First-principles data

When hexagonal zinc telluride (space group No. 186) (at 3 GPa) is calculated with GGA-PBEsol, the bulk elastic modulus is 63 GPa. Experiment gives ZnTe (cubic ZnS type, F-43m) at ambient pressure a bulk modulus of 51 GPa (mean cation polyhedral modulus, equals crystal's by symmetry).